- GeSi₃O₈ [Immm, #71], biaxially strained by -1.5% in the (001) plane: PBEsol minimum optical phonon frequency ω_min at the Γ point (imaginary modes negative) 186.7 1/cm, relative permittivity ε_r (electronic contribution, averaged over directions) 3.604, n_∞ (orientational average) 1.898
- Pb2Mg3S4Se [Imm2]: PET-OMat-S (machine-learned potential) minimum optical phonon frequency ω_min at the Γ point (imaginary modes negative) -38.69 1/cm
- Mg₃P₂ [Pn-3m, #224]: PBE minimum optical phonon frequency ω_min at the Γ point (imaginary modes negative) -27.29 1/cm, birefringence n_∥ − n_⊥ relative to the optic axis 0.000
- H2PbNi2As2O10 [C2/m]: PET-OMat-S (machine-learned potential) (remark: not the ground state) minimum optical phonon frequency ω_min at the Γ point (imaginary modes negative) 69.88 1/cm
- Hf₄VCN₄ [R3m, #160]: SevenNet-l3i5 (machine-learned potential) minimum optical phonon frequency ω_min at the Γ point (imaginary modes negative) 61.82 1/cm
- Ti2NBr [P-6m2], +2% biaxial strain in the (0001) plane: PET-OMat-S (machine-learned potential) minimum optical phonon frequency ω_min at the Γ point (imaginary modes negative) 161.0 1/cm
- MgZnTe₂ [P3m1, #156], biaxially strained by +3% in the (11-20) plane: PBEsol minimum optical phonon frequency ω_min at the Γ point (imaginary modes negative) 40.88 1/cm
- Ga₂AlAs₃ [Imm2, #44], uniaxial [010] strain of +1.6%, laterally clamped: PET-OMat-S (machine-learned potential) minimum optical phonon frequency ω_min at the Γ point (imaginary modes negative) 77.15 1/cm